Simulation summary

When neutral interstitial Pt in Sn₃PtSe₈ [P2/m] (relative to the pure elements, supercell of 24 atoms) is calculated with PET-MAD-S 1.6 (machine-learned potential) (remark: doubtful: it includes the strain energy of another functional's geometry), the formation energy E_f is 1.24 eV.
When a free-standing 2D crystal of ordered Sb₂S₁.₅Se₁.₅ [P2/m] (2-layer-thick film) is calculated with HSE06@PBE, the ionisation energy is 5.40 eV.
When neutral Ni on the Cu site in NiCuAl [P3m1] (relative to the pure elements, supercell of 27 atoms) is calculated with PET-OMat-S (machine-learned potential), the formation energy E_f is -0.30 eV.
When TaSiC₂ [R3m] is calculated with PBEsol, the density of states within about 0.4 eV of the Fermi energy is 0.342 states/eV per atom.
We ran r²SCAN on the (010) face of CsBaI₃ [Pnma] (10.5 Å thick) and found that its ionisation energy is 6.06 eV.
We ran PBEsol on a thin (0001)-oriented layer of Ni₂In₃ (thickness ≈ 10 Å, Au substituted for the outermost In) and found that its vacuum work function is 4.72 eV.
We ran HSE06 on a free-standing 2D crystal of ScGeBiTe₄ [R3m] (1L) and found that its theoretical Eg is 1.26 eV.
When the (11-20) surface of Ag2In [R-3m] (4.7 Å film) is calculated with PBE, the vacuum work function is 4.32 eV.
When the (110) face of chalcopyrite CuAlSe₂ (7.9 Å thick) is calculated with PBE+D3(BJ), the ionisation energy is 5.31 eV.
We ran PBE on the (110) face of ScCoTe [F4̄3m] (4.3 Å thick) and found that its CBM depth below vacuum is 3.25 eV.
When a neutral O vacancy (5-fold site) in CaIrO3 [Cmcm] (30-atom cell) is calculated with PBEsol (remark: doubtful), the M_tot per cell is 0.000 μB and the largest local magnetic moment (spin contribution) is 0.000 μB.
When the (110) face of ordered W₀.₄Mo₀.₆ [C2/m] (12.6 Å thick) is calculated with PBEsol, the specific surface energy is 3.68 J m-2.
When a P dopant on an O site in BaTi₂As₂O [P4/mmm] (site fraction 1/4) is calculated with MACE-MPA-0 (machine-learned potential), the substitution energy is 4.65 eV.
We ran PBEsol on the (101̄0) face of wurtzite Si₀.₅Ge₀.₅ [P6₃mc] (H-terminated 3.4 Å slab) and found that its CBM depth below vacuum is 3.12 eV.
When ordered Cd₀.₈Hg₀.₂Se [Imm2] is calculated with r²SCAN, the formation enthalpy is -0.65 eV/atom.
When a N dopant on a P site (site 3 of 3) in Ga₃BP₃Sb [Pmm2] (site fraction 1/12) is calculated with LDA, the lattice parameter a is 3.830 angstrom, the cell length b is 3.736 angstrom, the cell parameter along the c axis is 10.51 angstrom, the average distance from the dopant site to its 4 nearest neighbors is 1.772 angstrom and the ΔV/V (per-atom volumes) is -1.224 %.
When neutral interstitial Rb in RbKTiCl₆ [F4̄3m] (relative to the pure elements, supercell of 36 atoms) is calculated with PBEsol, the formation energy E_f is -1.02 eV.
We ran PET-OMAD-S (machine-learned potential) on a neutral B interstitial defect in rock-salt ZrN [Fm3̄m] (nitrogen-rich, 32 atoms/cell) and found that its formation energy E_f is 4.12 eV.
We ran rev-vdW-DF2 on a free-standing 2D crystal of BN [Fmm2] (4-layer-thick film) and found that its ionisation energy is 5.86 eV.
When LiCuAg₆O₄ [C2] is calculated with PBE, the lattice parameter a is 8.546 angstrom, the cell length b is 9.753 angstrom and the cell parameter along the c axis is 5.846 angstrom.
When In₂AlN₃ [Imm2] is calculated with PBEsol, the lattice parameter a is 3.359 angstrom, the cell length b is 10.16 angstrom and the cell parameter along the c axis is 4.787 angstrom.
We ran r²SCAN on B₄N₃P [Cm] and found that its harmonic average of the effective mass of holes over crystal directions is 0.312 m_0.
We ran revPBE on TiNbO₄ [I4̄m2] and found that its net magnetic moment μ is 0.10 μB per atom.
We ran PBE on neutral Al on the Ga site (site 2 of 3) in In₂Ga₃AlN₆ [Cm] (36 atoms per supercell) and found that its avg. 1NN radial relaxation around the defect (+ outward, − inward) is -0.053 angstrom and its largest host-atom relaxation distance is 0.056 angstrom.